DFT results

Task: estimate the PBEsol result for cubic Laves phase Pt2Na.
Answer: Drude ħω_p (rms average over x, y and z) 5.390 eV and ⟨ρλ⟩ (orientational average) 13.02 10⁻¹⁶ Ω m²

Q: What does r²SCAN give for ZnLa3Mg2 in Cmmm?
A: The Drude ħω_p (rms average over x, y and z) is 3.234 eV and the ⟨ρλ⟩ (orientational average) is 17.75 10⁻¹⁶ Ω m².

Task: estimate the r²SCAN result for NiP2 in Pnnm (remark: doubtful: two programs disagree under PBEsol).
Answer: Drude ħω_p (rms average over x, y and z) 2.578 eV and ⟨ρλ⟩ (orientational average) 36.36 10⁻¹⁶ Ω m²

Q: What does PBEsol give for TiIrCo2 in P4/mmm (on the lattice of TiIrPt2) (remark: doubtful)?
A: The Drude ħω_p (rms average over x, y and z) is 4.414 eV, the intraband plasma frequency ωp (E ∥ ab) is 4.311 eV, the c-axis Drude plasma frequency is 4.614 eV, the ⟨ρλ⟩ (orientational average) is 8.415 10⁻¹⁶ Ω m², the basal-plane ρλ is 8.747 10⁻¹⁶ Ω m² and the c-axis resistivity–mean free path product is 7.823 10⁻¹⁶ Ω m².

Q: What does PBEsol give for Ag2CaP in Cm (remark: doubtful: the differences between the cells may be largely numerical noise or rounding)?
A: The Drude ħω_p (rms average over x, y and z) is 3.530 eV and the ⟨ρλ⟩ (orientational average) is 20.04 10⁻¹⁶ Ω m².

Task: estimate the PBEsol result for Ir4YSr in F-43m.
Answer: Drude ħω_p (rms average over x, y and z) 3.333 eV, ⟨ρλ⟩ (orientational average) 12.98 10⁻¹⁶ Ω m², ν_VRH 0.338, longitudinal wave speed cL in a polycrystal 4.434 km s⁻¹, transverse sound velocity vt of the polycrystalline aggregate 2.195 km s⁻¹ and Debye temperature derived from elastic moduli 279.8 K

Q: What does r²SCAN give for AuPtLa2 in P4/mmm?
A: The Drude ħω_p (rms average over x, y and z) is 5.638 eV, the intraband plasma frequency ωp (E ∥ ab) is 5.710 eV, the c-axis Drude plasma frequency is 5.491 eV, the ⟨ρλ⟩ (orientational average) is 9.335 10⁻¹⁶ Ω m², the basal-plane ρλ is 8.997 10⁻¹⁶ Ω m² and the c-axis resistivity–mean free path product is 10.10 10⁻¹⁶ Ω m².

Task: estimate the r²SCAN result for YRh3Ga2 in P6/mmm.
Answer: Drude ħω_p (rms average over x, y and z) 4.968 eV, intraband plasma frequency ωp (E ∥ ab) 2.907 eV, c-axis Drude plasma frequency 7.559 eV, ⟨ρλ⟩ (orientational average) 12.99 10⁻¹⁶ Ω m², basal-plane ρλ 26.72 10⁻¹⁶ Ω m² and c-axis resistivity–mean free path product 6.405 10⁻¹⁶ Ω m²